Simulation summary

bare Rh(111), surface Rh atom (bonded to 9 Rh, and to Cl and W of the adsorbate; 0.1 Å above the adsorbate-free surface's top heavy atom; one of 2 alike) beside the adsorbed product of the step WCl5 → WCl4* + Cl*, coverage 1.01 per nm²; r2SCAN+rVV10 (remark: the product may have lower forms); shortest bond length Rh-Rh: 2.65 Å; longest bond length Rh-Rh: 2.79 Å; bond length Rh-Cl (to the adsorbate): 2.44 Å; bond length Rh-W (to the adsorbate): 2.70 Å